Computed values

Calculations on Tl4CdI6 (thallium cadmium iodide) [P4/mnc] with r²SCAN+rVV10 yield an average frequency weighted by the Tl partial VDOS of 38 cm-1, an average frequency weighted by the Cd partial VDOS of 77 cm-1 and an average frequency weighted by the I partial VDOS of 68 cm-1.